First-principles data

Task: estimate the r²SCAN result for Sn4Ge2Se3Te3 (P2/m).
Answer: lattice constant a 7.428 Å, lattice constant b 4.291 Å, lattice constant c 10.55 Å, density 6.120 g/cm³, mean distance to the nearest neighbour 3.011 Å and β of the conventional cell 90.05 °